We ran r2SCAN on a neutral vacancy on the Y sublattice (14-fold site) in hexagonal In2RhY6 (space group P-62m) (27 atoms/cell) and found that its density of states N(E) averaged over approximately EF ± 0.4 eV is 1.081 states/eV per atom. When the trigonal MnNaRb2H6 (11-20) surface (space group P-3m1) (t_film = 5.9 Å) is calculated with r2SCAN+SOC, the ionisation energy is 1.88 eV. Experimentally, Ge0.8Si0.2 (alloy, Fd-3m) has a band gap of 0.86 eV (single crystal). We ran HSE06 on tetragonal ordered Ge0.8Si0.2 (space group I4_1/amd) and found that its calculated max. energy gap near EF is 0.929 eV and its calculated HOMO-LUMO gap is 0.929 eV. When tetragonal Ag5MgCa4 (space group P4/mmm) is calculated with r2SCAN+SOC, the density of states N(E) averaged over approximately EF ± 0.4 eV is 0.534 states/eV per atom. We ran r2SCAN on the (110) surface of HfPdCuIn (space group F-43m) (6.8 Å film) and found that its density of states N(E) averaged over approximately EF ± 0.2 eV is 0.686 states/eV per atom. We ran r2SCAN on Cu substituting for Ca in Ca2Al2O5 (space group Ima2) (1 in 8) and found that its energy of substitution is 6.27 eV. We ran r2SCAN on the tetragonal MnBa2O4 (100) surface (space group I4/mmm) (t_film = 9.8 Å) (remark: not the ground state) and found that its average nearest-neighbor distance is 2.137 Å, its film thickness t from the outermost nuclear positions is 7.963 Å and its smallest interatomic separation is 1.825 Å. We ran vdW-DF-cx on trigonal Al6CuNi3 (space group P3m1) (remark: doubtful: it includes the strain energy of another functional's geometry) and found that its ΔEf is -0.50 eV/atom. When a Bi substitutional on Te in orthorhombic HgK2Te2 (space group Ibam) (1 out of 12) is calculated with LDA (remark: doubtful: it includes the strain energy of another functional's geometry), the energy of substitution is 1.73 eV. When tetragonal Fe3MoSi2 (space group P4/mmm) is calculated with GAM, the cell volume per atom is 10.9 Å3/atom. When a neutral vacancy on the H sublattice (site 1 of 2) in trigonal Y2H2BrI3 (space group P3m1) (32-atom cell, μi = μi(pure element)) is calculated with vdW-DF-cx, the E_f is 1.28 eV. We ran r2SCAN on cubic GaCu3 (space group Pm-3m) and found that its cell volume per atom is 12.1 Å3/atom. We ran HSEsol on tetragonal CuAgSc4 (space group P4/mmm) and found that its density of states N(E) averaged over approximately EF ± 0.4 eV is 0.750 states/eV per atom, its spin polarization near EF is 7.91 % and its largest atomic spin magnetic moment is 0.436 μB. We ran r2SCAN on the (001) surface of CsAgTeS3 (space group P21/c) (12.2 Å film) and found that its ionisation energy is 4.54 eV. We ran PBEsol on a (001) film of MgTaGe (about 14 Å thick (on the ordered crystal's own axes)) and found that its work function Φ is 3.99 eV. When a neutral Se interstitial in HfZr3Se6Te2 (space group P3m1) (36-atom cell) is calculated with r2SCAN, the density of states N(E) averaged over approximately EF ± 0.4 eV is 0.220 states/eV per atom. We ran PBEsol on FeCo4 (space group P-3m1) and found that its bulk modulus K is 210 GPa. When monoclinic ordered Sr0.5Ca0.5Ni2F6 (space group C2/m) is calculated with r2SCAN, the cell volume per atom is 13.2 Å3/atom. When an Ir substitutional on Nb (site 1 of 3) in orthorhombic Nb5Si3 (space group Fmmm) (1 out of 20) is calculated with r2SCAN, the density of states N(E) averaged over approximately EF ± 0.4 eV is 0.437 states/eV per atom. When a Cu substitutional on Pd (13-fold site) in orthorhombic Pd3B (space group Pnma) (1 out of 24) is calculated with PET-OMat-S (machine-learned potential), the energy of substitution is 0.37 eV. We ran HSE06 on the monoclinic ordered PbS0.5Te0.5 (001) surface (space group C2/m) (t_film = 14.3 Å) and found that its calculated lowest direct band-gap energy E_dir is 0.966 eV. When a neutral vacancy on the Pt sublattice (site 4 of 4) in tetragonal SnZn2Pt9 (space group P4/mmm) (24 atoms/cell) is calculated with r2SCAN+SOC, the density of states N(E) averaged over approximately EF ± 0.4 eV is 0.668 states/eV per atom. When a Bi substitutional on Te (next to 2 Cd and 2 Zn) in orthorhombic ordered Cd0.25Zn0.75Se0.5Te0.5 (space group Amm2) (1 out of 8) is calculated with HSE06, the calculated max. energy gap near EF is 0.471 eV, the calculated HOMO-LUMO gap is 0.471 eV, the total spin moment ms of the cell is 1 μB and the largest atomic spin magnetic moment is 0.243 μB. We ran GAM on a F substitutional on O in rhombohedral NbZr3O (space group R-3m) (1 out of 7) and found that its density of states N(E) averaged over approximately EF ± 0.4 eV is 0.845 states/eV per atom.